* Nb3AlC (Cmcm), neutral aluminum antisite on the niobium site (15-fold site), pure-element reservoirs, 30-atom supercell: AM05 (remark: doubtful: it includes the strain energy of another functional's geometry) defect formation enthalpy ΔH_f 1.42 eV
* Al2GeTe (I-42d): MS2 theoretical bandgap 1.34 eV
* Ba2ScO4 (I4/mmm), (1 0 0) surface plane, 4.1 Å thick: DFT (r2SCAN) density of states within about 0.2 eV of the Fermi energy 1.040 states/eV per atom
* YAuIn (P-62m), (10-10) surface, 19.8 Å film: DFT (LDA) density of states within about 0.2 eV of the Fermi energy 0.606 states/eV per atom
* 2H-niobium diselenide (P63/mmc), gallium dopant on a niobium site, 1/8 substitution: r²SCAN+rVV10 density of states within about 0.4 eV of the Fermi energy 0.453 states/eV per atom
* Pt8Ni (I4/mmm), (0 0 1) surface plane, 3.9 Å thick: DFT (r2SCAN) E_vac − E_F 5.71 eV
* La4Ti3O12 (R-3), potassium dopant on a lanthanum site (6-fold site), 1/8 substitution: r²SCAN+D3(BJ) M_tot per cell 2 Bohr magnetons, max. atomic spin moment m_s 0.200 Bohr magnetons
* Au4Mg2SiGeS6Se2 (Cm): DFT (r2SCAN) theoretical bandgap 0.98 eV
* palladium triphosphide (Im-3), arsenic dopant on a phosphorus site, 1/24 substitution: DFT (r2SCAN) unit-cell parameter a 8.203 Å, ⟨d_NN⟩ (dopant site, 4-fold coordination) 2.418 Å, atomic volume change ΔΩ/Ω_0 0.860 %
* Hf5S5Se3Te2 (Cm), sheet, 2 layers: DFT (r2SCAN) electron affinity 4.87 eV
* AgIn2Po3At (P1): DFT-PBEsol unit-cell parameter a 4.569 Å, lattice constant b 7.781 Å, cell length c 7.979 Å
* AgBS2 (C2/c), (0 0 1) surface plane, 9.2 Å thick: DFT (r2SCAN) VBM depth below vacuum 6.15 eV
* CsKMoOF5 (Imm2): DFT (r2SCAN) ΔE_f -2.89 eV/atom
* V3Rh2Pt (P4/mmm), (1 1 0) surface plane, 3.8 Å thick: DFT-PBEsol E_vac − E_F 4.64 eV
* rutile germanium dioxide (P42/mnm), zinc dopant on a germanium site, 1/16 substitution: DFT (r2SCAN) unit-cell parameter a 4.435 Å, cell length c 2.872 Å, ⟨d_NN⟩ (dopant site, 6-fold coordination) 1.982 Å, atomic volume change ΔΩ/Ω_0 1.198 %
* Sn2TiO4 (P42/mbc), cadmium dopant on a titanium site, 1/4 substitution: DFT (r2SCAN) (remark: doubtful: it includes the strain energy of another functional's geometry) substitution energy E_sub 6.93 eV
* CaB2H8 (P42/m), neutral H vacancy (site 3 of 3), 44-atom cell: DFT (r2SCAN) M_tot per cell 1 Bohr magnetons, max. atomic spin moment m_s 0.131 Bohr magnetons
* TaW3N4 (Pmm2), Sb substituting for W (site 2 of 3), 1 in 12: DFT (r2SCAN) (remark: doubtful) substitution energy E_sub 3.40 eV
* In2Al2NAs3 (Amm2), neutral aluminum antisite on the arsenic site (site 1 of 2), pure-element reservoirs, 32-atom supercell: hybrid DFT (HSE06) (remark: doubtful: it includes the strain energy of another functional's geometry) defect formation enthalpy ΔH_f 2.23 eV
* Ag5Cu2 (C2/m), neutral Ag-on-Cu antisite, 35-atom cell, Cu-rich: hybrid DFT (HSE06) (remark: doubtful: it includes the strain energy of another functional's geometry) defect formation enthalpy ΔH_f 0.10 eV
* NaSr2Ta3O9 (P-3m1), neutral sodium antisite on the strontium site, 30-atom supercell: DFT-PBEsol average outward movement of the atoms coordinating the defect site 0.017 Å, largest displacement of a host atom 0.144 Å
* CdAt2 (R-3m): r²SCAN+rVV10 cell volume per atom 38.6 Å3/atom
* V2Mn3CoSi2 (R3m), platinum dopant on a cobalt site, 1/4 substitution: r²SCAN+rVV10 density of states within about 0.4 eV of the Fermi energy 0.491 states/eV per atom
* TiPd12Sn3 (P4/mmm), neutral palladium antisite on the tin site (site 2 of 2), pure-element reservoirs, 32-atom supercell: DFT (LDA) (remark: doubtful: it includes the strain energy of another functional's geometry) defect formation enthalpy ΔH_f 2.36 eV